We ran r2SCAN on orthorhombic lead uranate [Pbcm] and found that its hole Frohlich coupling is 2.86, its hole polaron binding is 129 meV, its hole polaron mass is 1.7 m_e and its mean longitudinal polar phonon is 44 meV.
We ran r2SCAN on trigonal BaInGaF6 [P3m1] and found that its hole Frohlich coupling is 9.12 and its mean longitudinal polar phonon is 34 meV.
We ran r2SCAN on hexagonal barium platinate [P63mc] and found that its hole Frohlich coupling is 5.92 and its mean longitudinal polar phonon is 33 meV.
We ran r2SCAN on triclinic yttrium(III) selenite [P-1] and found that its hole Frohlich coupling is 5.95 and its mean longitudinal polar phonon is 57 meV.
We ran r2SCAN on tetragonal Rb3MgH5 [I4/mcm] and found that its hole Frohlich coupling is 4.39, its hole polaron binding is 317 meV, its hole polaron mass is 4.0 m_e and its mean longitudinal polar phonon is 68 meV.
When tetragonal BeCdSn2As4 [I-42m] is calculated with r2SCAN+rVV10 and r2SCAN, the hole Frohlich coupling is 0.124, the hole polaron binding is 3.3 meV, the hole polaron mass is 0.32 m_e and the mean longitudinal polar phonon is 27 meV.
When GeTa2O6 [Cc] is calculated with r2SCAN, the hole Frohlich coupling is 3.68, the hole polaron binding is 302 meV and the mean longitudinal polar phonon is 78 meV.
We ran r2SCAN on monoclinic La2ScInO6 [P21/c] and found that its hole Frohlich coupling is 3.04, its hole polaron binding is 203 meV, its hole polaron mass is 2.3 m_e and its mean longitudinal polar phonon is 64 meV.
We ran r2SCAN+rVV10 and r2SCAN on cubic ordered Ga0.75Al0.25Sb [P-43m] and found that its hole Frohlich coupling is 0.069, its hole polaron binding is 2.1 meV, its hole polaron mass is 0.32 m_e and its mean longitudinal polar phonon is 30 meV.
When triclinic Pb2(HF2)(PF6)F2 [P-1] is calculated with r2SCAN+rVV10 and r2SCAN, the hole Frohlich coupling is 11.7 and the mean longitudinal polar phonon is 41 meV.
When Sn4TeS3 [Pm] is calculated with r2SCAN+rVV10 and r2SCAN, the hole Frohlich coupling is 0.769, the hole polaron binding is 19 meV and the mean longitudinal polar phonon is 25 meV.
We ran r2SCAN+rVV10 and r2SCAN on orthorhombic ordered Ba0.75Ca0.25Se [Cmmm] and found that its hole Frohlich coupling is 2.69, its hole polaron binding is 64 meV, its hole polaron mass is 1.3 m_e and its mean longitudinal polar phonon is 23 meV.
We ran r2SCAN on Ca4Ti3SnSi4O20 [P-1] and found that its hole Frohlich coupling is 6.92 and its mean longitudinal polar phonon is 74 meV.
When cubic RhPSe [P213] is calculated with r2SCAN, the hole Frohlich coupling is 0.101, the hole polaron binding is 4.3 meV, the hole polaron mass is 0.39 m_e and the mean longitudinal polar phonon is 43 meV.
We ran r2SCAN+rVV10 and r2SCAN on tetragonal ZnInGaTe4 [I-4] and found that its hole Frohlich coupling is 0.433, its hole polaron binding is 9.6 meV, its hole polaron mass is 0.41 m_e and its mean longitudinal polar phonon is 22 meV.
We ran r2SCAN+rVV10 and r2SCAN on trigonal GaSiS3 [P-31m] and found that its hole Frohlich coupling is 1.84, its hole polaron binding is 63 meV, its hole polaron mass is 2.2 m_e and its mean longitudinal polar phonon is 33 meV.